PET-OMat-S (machine-learned potential) predicts that Bi4Ti (P4/mcc, #124) (remark: doubtful: it relaxed to a cell whose proportions differ from the given one's by over 8%) has a bulk modulus K of 31 GPa.

r2SCAN predicts that PtTaZrGe2 (Cm, #8) has a bulk modulus K of 177 GPa.